Simulation summary

FeCa2TeO6 in P21/c
functional: r²SCAN+U
net spin moment: 0.00 μ_B/atom

Bi6SbO12 in R-3
functional: GGA-PBEsol
net spin moment: 0.00 μ_B/atom

La2SiAs in Cmcm
functional: r²SCAN+rVV10
net spin moment: 0.00 μ_B/atom

Ti15RhPb16O48 in I4mm
functional: r2SCAN meta-GGA
remark: the magnetic order is undecided
net spin moment: 0.01 μ_B/atom